DFT results

aminated monoclinic HfO2(001), with 3.8 bridging NH2 and 3.8 bridging OH per nm², surface Hf atom (bonded to 6 O, and to O of the adsorbate; 1.6 Å below the adsorbate-free surface's top heavy atom) beside reacted atomic O (turned into H2NO (with NH2 from the slab, on Hf)), coverage 0.95 per nm² by r²SCAN ΔSCF on r²SCAN+rVV10 geometries (remark: its lab check passed, but had no case like this; the surface is metastable, as it has a lower form; other products may be lower; less sure for a transition metal in a compound) → Hf 4f7/2 core-level shift with respect to the substrate line -0.02 eV, initial-state term of ΔE_B(Hf 4f7/2) relative to the substrate line -0.13 eV, relaxation contribution to the Hf 4f7/2 chemical shift with respect to the substrate peak 0.11 eV